1. isolated Al adatom on single-layer WS$_2$: DFT (PBEsol) (remark: the same calculation in r2SCAN+rVV10 missed its lab check on barriers) lowest hopping diffusion barrier 0.212 eV
2. amorphous mixed oxide of indium, gallium and zinc in the atomic proportions 3:2:1, O atom (bonded to 2 In and 1 Zn; to 2 In and 2 Zn without the defect; 2.53 Å from the defect) at an O vacancy holding one H (charge +1; as H on metal; the missing O was bonded to 1 In, 1 Ga and 2 Zn; nearest metals Ga at 1.9 Å, Zn at 2.3 Å, In at 2.5 Å, Zn at 2.6 Å and Ga at 3.2 Å): r2SCAN meta-GGA (remark: not checked against measurements; a learned potential made the glass; includes a lasting rearrangement of the glass; without the cell's charged background, about 0.2 eV higher per unit of positive charge; with the core hole its sign may differ) O 1s binding energy shift without final-state effects, relative to the O average in the defect-free film -0.18 eV, initial-state oxygen 1s core-electron binding energy minus that of the same atom without the defect -0.06 eV
3. α-cristobalite SiO2(101) with 4.9 single silanols per nm², reaction O-Si(OEt)3* + O3 → O-Si(OEt)2(OCHMe-OOOH)* (oxidant's insertion; following O-H* + Si(OEt)4 → O-Si(OEt)3* + EtOH; the grafted Si is bonded to one O of the surface), 1.63 nm² cell: transition-state theory on r2SCAN+rVV10 (remark: not checked against measurements; one determinant describes ozone poorly) log10 k$_{ads}$→TS (k in s⁻¹) at 300 °C 8.9, log10 k$_{ads}$→TS (k in s⁻¹) at 400 °C 9.3
4. AlN, Pd atom occupying an Al lattice site, Q = +2, S = 1/2, point group ~Cs: HSE06 hybrid DFT integrated spin density summed over all Al sites 0.03 electrons, integrated spin density summed over all N sites 0.64 electrons, integrated spin density summed over all Pd sites 0.33 electrons
5. amorphous mixed oxide of indium, gallium and zinc in the atomic proportions 1:3:2, O atom (neighbours Zn at 1.98 Å (which has 5 O), In at 2.05 Å (5 O), In at 2.14 Å (6 O), In at 2.21 Å (6 O)), undefected host, quenched structure no. 6, broadening width 1 eV, energies corrected to reproduce the experimental peak in ZnO: LAK with a full core hole on r2SCAN geometries (remark: not checked against measurements; a learned potential made the glass) O K-edge absorption cross section at the 1st of 3 peaks 1.01 Mb, O K-edge XANES peak height (absolute cross section, 2nd of 3 peaks) 0.68 Mb, absolute height of the 3rd of 3 oxygen K-edge absorption peaks 0.80 Mb
6. amorphous mixed oxide of indium, gallium and zinc in the atomic proportions 5:1:3, 14 O atoms (those within 4 Å of the defect) at an O vacancy holding one H (charge -1; as H on metal; the missing O was bonded to 2 In, 1 Ga and 1 Zn; nearest metals Ga at 1.8 Å, In at 2.1 Å, In at 2.2 Å, Zn at 2.2 Å and In at 3.5 Å): r2SCAN meta-GGA (remark: not checked against measurements; a learned potential made the glass; it may ionize in a larger cell; metals trap two of the electrons, and in HSE06 such forms are almost never as stable as charge +1; without the cell's charged background, about 0.2 eV higher per unit of positive charge) average defect-induced change in the initial-state O 1s binding energy of the same atoms -0.12 eV
7. saddle point for the gas-phase RuCl4 + AlI3 → RuCl3I + AlClI2 ligand-exchange reaction, reaction step 2 of 2 on the singlet potential energy surface: ωB97X-D3(BJ) d(Al–Cl) for the bond formed by the reaction 2.10 Å, Mayer bond order (MBO) of the Al–Cl bond created during the reaction 1.14
8. bare Co(0001), reaction AlCl3 → AlCl2* + Cl* (dissociative adsorption), 0.84 nm² cell: r2SCAN+rVV10 (remark: not checked against measurements) adsorption energy prior to reaction, negative for binding -2.10 eV, reaction energy at the most stable site found, from separated reactants to product -2.28 eV